DFT results

At the harmonic transition-state theory on rev-vdW-DF2 level, the reaction MoO2F2* → MoO2F* + F* on Mo(110) precovered with 10.7 F per nm² (1.12 nm² cell) (remark: this method missed its lab check on clean surfaces' barriers; the layer has a lower arrangement that the search missed; the saddle has no imaginary mode on a rigid slab; the layer rearranges into a higher form than its reference, and a lower one may exist; an earlier saddle may be higher; may be too fast, as any rise to the separated fragments isn't counted) shows a log10 of the reaction probability per collision from the gas (300 °C, if the layer doesn't block it) of 0.0.
At the harmonic transition-state theory on RPBE//rev-vdW-DF2 level, the elementary step CH3CH(CH3)OH* → CH3CH(CH2)OH* + H* on CH2CHCH2-covered Ir(111) with 2.9 preadsorbed CH2CHCH2 per nm² (1.03 nm² cell) (remark: the layer rearranges into a higher form than its reference, and a lower one may exist; any barrier to entering the layer is left out; may be too fast, as any rise to the separated fragments isn't counted) shows a log10 of the reaction probability per collision from the gas (300 °C, if the layer doesn't block it) of -22.4.
At the harmonic transition-state theory on RPBE//rev-vdW-DF2 level, the reaction Ru(C2H5)Cp(CO)2* → Ru(C2H5)Cp(CO)* + CO* on Ru(10-15) precovered with 11.8 H per nm² (1.69 nm² cell) (remark: the saddle has no imaginary mode on a rigid slab; may be too fast, as any rise to the separated fragments isn't counted) shows a log10 of the reaction probability per collision from the gas (300 °C, if the layer doesn't block it) of -14.6.